| crystal | space group | system | method | result | expt. |
|---|---|---|---|---|---|
| monoclinic C6Cl6 | P2_1/c | +0.5% biaxial strain in the (100) plane | HSE06+D3 | calculated lowest direct bandgap 4.642 eV; energy relative to the unstrained structure -0.021 meV atom⁻¹; average in-plane normal stress (+ tensile, − compressive) 0.063 GPa | - |
| α-quartz GeO2 | P3121 | +1.5% uniaxial strain along [1-100] | GLLB-SC | calculated lowest direct bandgap 6.565 eV | unstrained GeO2 (hexagonal, quartz type, P3121): band gap = 6.6 eV |